First-principles data

Q: What does HSE06@PBE give for trigonal Cd4HgS5 in P3m1, no. 156?
A: The calculated band gap is 1.34 eV.

Task: estimate the DFT-PBEsol result for 51R-SiC in R3m (+2% biaxial strain in the (0001) plane).
Answer: calculated smallest direct gap 2.963 eV
In the lab, unstrained SiC (3C, F-43m) shows a smallest direct gap of 5.8 eV (X5v-X1c critical point transition, assigned with band calculation, reflectivity).

Task: estimate the optB88-vdW result for trigonal MoSeTe in P-3m1, no. 164.
Answer: calculated smallest direct gap 1.220 eV

Q: What does LAK give for hexagonal CoRhAs in P-62m, no. 189?
A: The density of states within about 0.2 eV of the Fermi level is 0.524 states/eV per atom, the spin polarisation near the Fermi level is -7.15 % and the largest spin moment on one atom is 1.904 μB.

Q: What does WC give for Co2NiSi6 in P-3m1 (-1.5% biaxial strain in the (0001) plane)?
A: The density of states within about 0.2 eV of the Fermi level is 0.214 states/eV per atom.

Q: What does HSE06@PBE give for rhombohedral Ge3Si3N8 in R3, no. 146 (uniaxially strained by -2.4% along [0001])?
A: The calculated smallest direct gap is 4.684 eV.

Q: What does PET-OMat-S (machine-learned potential) give for orthorhombic Na4AgCl5 in Immm, no. 71 (uniaxially strained by -1.5% along [010])?
A: The energy relative to the unstrained cell is 0.670 meV/atom and the uniaxial stress, positive in tension is -0.648 GPa.

Task: estimate the DFT-PBEsol result for an atomically thin sheet of CrPS4.
Answer: electron affinity 5.03 eV

Q: What does DFT (r2SCAN) give for Nb2CAs MAX phase in P63/mmc, no. 194?
A: The volume is 14.4 Å³/atom.

Q: What does MACE-MPA-0+D3(BJ) (machine-learned potential) give for TeO3 in R-3c (+1.12% shear strain between [0001] and [11-20]) (remark: without LO-TO splitting)?
A: The highest zone-center phonon is 771 cm-1.

Task: estimate the hybrid DFT (HSE06) result for GeSi4 in R3m.
Answer: calculated smallest direct gap 1.982 eV

Task: estimate the DFT-PBEsol result for trigonal Sb2AlAs3 in P3m1, no. 156 (remark: without LO-TO splitting).
Answer: highest zone-center phonon 383 cm-1

Q: What does LDA (VWN) give for an atomically thin sheet of GeSc2Se2Te2?
A: The calculated smallest direct gap is 0.756 eV.

Q: What does DFT-PBE give for rhombohedral Si5Ge4Sn in R3m, no. 160 (biaxially strained by +0.8% in the (0001) plane)?
A: The lattice constant a is 4.051 Å, the lattice constant c is 49.33 Å, the density is 3.906 g/cm³, the mean distance to the nearest neighbour is 2.435 Å, the shortest distance from Si to its first shell of neighbours is 2.368 Å and the longest distance from Si to its first shell of neighbours is 2.463 Å.

Task: estimate the MS2 result for rock salt ScN.
Answer: calculated smallest direct gap 1.217 eV
In the lab, it shows a smallest direct gap of 2.1 eV (rock-salt).

Task: estimate the DFT-PBE result for orthorhombic NbRe in Cmmm, no. 65.
Answer: calculated band gap 0.00 eV
In the lab, NbRe (phase not stated) shows a band gap of 0 eV (a metal, no gap).